| Formula | Space group | System | Theory | Result |
|---|---|---|---|---|
| LiSnBr3 | No. 36 | two-dimensional crystal, thickness 1 layer | r2SCAN+rVV10 | electron effective mass 0.54 m₀ |
| AgF | No. 194 | neutral Ag-site vacancy, F-rich limit, 36-atom supercell | PBEsol | defect formation energy -1.03 eV |
| (110)-oriented MgAgBi surface | No. 216 | thickness t = 21.1 Å | HSE06 | workfunction 4.14 eV |
| WO3 | Pm-3m | Ag substituting for W, 1 in 8 | MS2 | substitutional energy 12.59 eV |